We ran r2SCAN on the ruthenium silver phosphide RuAgP [F-43m, no. 216] and found that its C44 is 31.37 GPa, its VRH Poisson's ratio is 0.389, its longitudinal wave speed c_L in a polycrystal is 5.140 km s⁻¹, its polycrystalline transverse sound velocity is 2.188 km s⁻¹ and its elastic Debye temperature θ_D is 295.9 K.

When CsCuIrCl6 [P312] is calculated with SevenNet-l3i5+D3(BJ) (machine-learned potential), the C44 is 6.51 GPa, the VRH Poisson's ratio is 0.386, the longitudinal wave speed c_L in a polycrystal is 2.753 km s⁻¹, the polycrystalline transverse sound velocity is 1.188 km s⁻¹ and the elastic Debye temperature θ_D is 130.8 K.

When the platinum gold antimonide Pt3AuSb8 [R-3, no. 148] is calculated with PET-MAD-S 1.6 (machine-learned potential), the C44 is 48.06 GPa, the VRH Poisson's ratio is 0.286, the longitudinal wave speed c_L in a polycrystal is 3.804 km s⁻¹, the polycrystalline transverse sound velocity is 2.082 km s⁻¹ and the elastic Debye temperature θ_D is 241.0 K.

We ran EAM (force field) on the Ni-Cu compound Ni4Cu3 [I4/mmm, no. 139] and found that its C44 is 101.6 GPa, its VRH Poisson's ratio is 0.323, its longitudinal wave speed c_L in a polycrystal is 5.366 km s⁻¹, its polycrystalline transverse sound velocity is 2.746 km s⁻¹ and its elastic Debye temperature θ_D is 406.8 K.